Q: What does r2SCAN+rVV10 give for a surface Co atom (bonded to 9 Co, and to 2 C and Co of the adsorbate; 0.2 Å above the adsorbate-free surface's top heavy atom; one of 2 alike) beside intact adsorbed CoCp2 on clean Co(0001) surface (surface coverage 1.19 nm⁻²) (remark: partly dissociated, with a bond stretched by over 18%; at best metastable, as a reacted form is lower)?
A: The shortest bond length Co-Co is 2.42 Å, the longest bond length Co-Co is 2.56 Å, the shortest bond length Co-C (to the adsorbate) is 2.26 Å, the longest bond length Co-C (to the adsorbate) is 2.29 Å and the bond length Co-Co (to the adsorbate) is 2.66 Å.